Simulation summary

Q: What does r²SCAN give for Lu4PAsBi2 (space group P2/m)?
A: The energy of formation is -1.29 eV per atom.

Task: estimate the PBEsol result for SrYZn intermetallic (space group P4/nmm).
Answer: resistivity times mean free path, ρλ (in the basal plane) 20.13 10⁻¹⁶ Ω m², resistivity times mean free path, ρλ (along c) 39.46 10⁻¹⁶ Ω m², Poisson's ratio (Hill average) 0.298, longitudinal speed of sound in a polycrystal 3.400 km/s, transverse speed of sound in a polycrystal 1.824 km/s and elastic Debye temperature 193.1 K

Q: What does PBEsol give for MgTaPt2 (space group P4/mmm)?
A: The volume is 15.7 Å³ per atom.

Task: estimate the rVV10 result for Bi2Te2Se (space group Cm).
Answer: volume 34.2 Å³ per atom